DFT results

* Al1 Fe1 O3 (R-3, rhombohedral): r2SCAN+U energy of antiparallel relative to parallel spins with identical cell and atomic positions -13.4 meV per magnetic atom, Δ(E_AFM − EFM) per +1% volumetric strain 0.36 meV per magnetic atom, FM/AFM ratio of local magnetic moment magnitudes 1.00, excess volume ΔV/V of the FM configuration over the antiparallel configuration 0.05 %, absolute value of the change in E(↑↓) − E(↑↑) for a volume expansion of 1% 0.36 meV per magnetic atom, magnitude of the volume change needed to make the two magnetic orders degenerate 37.1 %
* P1 Ti1 (P63/mmc, hexagonal), NM calculation: DFT (r2SCAN) shear modulus 98 GPa, modulus of elasticity 241 GPa
* I2 Li2 O8 (P1, triclinic): DFT (PBEsol) ΔEf -0.78 eV/atom
* Cu1 Lu1 Sb2 (P4/nmm, tetragonal): DFT (r2SCAN) ρ 9.10 g/cm³, formation energy with respect to competing phases 37 meV/atom, E_coh per atom 3.90 eV/atom, electronic density of states at the Fermi level N(EF) 0.28 per eV per atom
* Cr3 O8 Rb1 (C2/m, monoclinic): r2SCAN+U ΔEf -1.96 eV/atom
* B2 NiBe: DFT (r2SCAN) ρ 6.48 g/cm³, E_coh per atom 4.69 eV/atom, electronic density of states at the Fermi level N(EF) 0.53 per eV per atom; vs experiment: density = 6.25 g/cm³ (B2)
* As2 K1 Na1 Pt1 (Cmcm, orthorhombic): DFT (r2SCAN) ΔEf -0.61 eV/atom
* Rh3 Si5 Th2 (Ibam, orthorhombic): DFT (r2SCAN) ρ 8.82 g/cm³, formation energy with respect to competing phases -49 meV/atom, E_coh per atom 6.19 eV/atom, electronic density of states at the Fermi level N(EF) 0.30 per eV per atom